Within HSE06 hybrid DFT, tetragonal Th₃Au₄Sn₄ [#121] is found to have a calculated minimum direct band gap of 0.74 eV and a calculated band gap including spin-orbit coupling of 0.29 eV.
tetragonal LaCuOSe [#129] was studied in HSE06 hybrid DFT, where its calculated minimum direct band gap equals 2.70 eV and its mass per unit volume equals 6.77 g/cc. Experiment gives it a band gap of 2.8 eV (ZrCuSiAs type).
tetragonal AgZnSiO₂(BO₃) [#82] was studied in HSE06 hybrid DFT, where its calculated minimum direct band gap equals 3.91 eV.
Within HSE06 hybrid DFT, monoclinic In₂AlI₅ [#12] is found to have a calculated minimum direct band gap of 3.15 eV and a calculated band gap including spin-orbit coupling of 3.01 eV.
monoclinic BiAsSe₃ [#14] was studied in HSE06 hybrid DFT, where its calculated minimum direct band gap equals 1.76 eV and its calculated band gap including spin-orbit coupling equals 1.32 eV.
orthorhombic KAcSiO₄ [#62] was studied in HSE06 hybrid DFT, where its calculated minimum direct band gap equals 6.39 eV.
RbAsN2 [Cmce] was studied in HSE06 hybrid DFT, where its calculated minimum direct band gap equals 3.33 eV and its calculated band gap including spin-orbit coupling equals 3.30 eV.
rhombohedral YAl₃C₃ [#160] was studied in HSE06 hybrid DFT, where its calculated minimum direct band gap equals 1.94 eV and its calculated band gap including spin-orbit coupling equals 1.25 eV.
Cs2BaSiO4 [P213] was studied in HSE06 hybrid DFT, where its calculated minimum direct band gap equals 5.58 eV.
orthorhombic CsKGa₂O(BO₃)₂ [#20] was studied in HSE06 hybrid DFT, where its calculated minimum direct band gap equals 5.33 eV.
Within HSE06 hybrid DFT, monoclinic MgZnGaS₃Cl [#6] is found to have a calculated minimum direct band gap of 2.40 eV, a mass per unit volume of 3.13 g/cc and a signed distance to the hull of all other phases (positive above) of 42 meV per atom.
monoclinic HfVO₄ [#12] was studied in HSE06 hybrid DFT, where its calculated minimum direct band gap equals 2.66 eV.
Within HSE06 hybrid DFT, Ag2CdGeO4 [I-42m] is found to have a calculated minimum direct band gap of 1.30 eV.
orthorhombic BaCdSe₂ [#62] was studied in r2SCAN+rVV10, where its calculated minimum direct band gap equals 1.66 eV.
KGe2N3 [Cmc21] was studied in r2SCANh, where its calculated minimum direct band gap equals 3.16 eV, its calculated band gap including spin-orbit coupling equals 3.16 eV, its mass per unit volume equals 4.84 g/cc and its signed distance to the hull of all other phases (positive above) equals -74 meV per atom.
Within HSE06 hybrid DFT, rhombohedral BaMn(BO₃)₂ [#148] is found to have a calculated minimum direct band gap of 3.64 eV and a calculated band gap including spin-orbit coupling of 3.45 eV.
Within HSE06 hybrid DFT, orthorhombic SnF₂ [#60] is found to have a calculated minimum direct band gap of 4.01 eV.
NiFeCrSnO6 [R3] was studied in r2SCANh, where its calculated minimum direct band gap equals 2.93 eV, its mass per unit volume equals 6.10 g/cc and its signed distance to the hull of all other phases (positive above) equals 73 meV per atom.
trigonal Na₂PbS₂ [#147] was studied in HSE06 hybrid DFT, where its calculated minimum direct band gap equals 2.42 eV and its calculated band gap including spin-orbit coupling equals 2.17 eV.
triclinic Na₁₃Nb₄O₁₇ [#2] was studied in HSE06 hybrid DFT, where its calculated minimum direct band gap equals 2.90 eV.
Within r2SCAN+rVV10, tetragonal Rb₄NaIn₂TaSe₈ [#137] is found to have a calculated minimum direct band gap of 2.73 eV.
cubic Sr₂As₇I [#198] was studied in HSE06 hybrid DFT, where its calculated minimum direct band gap equals 2.22 eV.
LiInSiTeSe3 [P1] was studied in HSE06 hybrid DFT, where its calculated minimum direct band gap equals 2.55 eV and its calculated band gap including spin-orbit coupling equals 2.43 eV.
Within HSE06 hybrid DFT, tetragonal BaSrCaH₂S₂ [#107] is found to have a calculated minimum direct band gap of 3.72 eV.
orthorhombic KBeB₃O₆ [#20] was studied in HSE06 hybrid DFT, where its calculated minimum direct band gap equals 6.94 eV.
Within HSE06 hybrid DFT, kyanite (Al₂SiO₅) [#2] is found to have a calculated minimum direct band gap of 7.84 eV. Measurements on Al2SiO5 (P-1) find a band gap of 9.4 eV (kyanite, 300 K, normal-incidence specular reflectance).
triclinic ordered SrSmGa₀.₇₅Al₀.₂₅O₄ [#1] was studied in HSE06 hybrid DFT (remark: 4f levels left out), where its calculated minimum direct band gap equals 5.44 eV.
Al2TiTe4 [R3m] was studied in HSE06 hybrid DFT, where its calculated minimum direct band gap equals 0.28 eV.
Within HSE06 hybrid DFT, AcTaO4 [P21/c] is found to have a calculated minimum direct band gap of 5.83 eV.
Within HSE06 hybrid DFT, triclinic CeHf₆O₉N₃ [#1] is found to have a calculated minimum direct band gap of 2.96 eV and a calculated band gap including spin-orbit coupling of 2.87 eV.
B3S4F [P3121] was studied in HSE06 hybrid DFT, where its calculated minimum direct band gap equals 4.11 eV.
Within HSE06 hybrid DFT, orthorhombic Rb₂HfO₂(O₂) [#63] is found to have a calculated minimum direct band gap of 5.13 eV and a calculated band gap including spin-orbit coupling of 5.12 eV.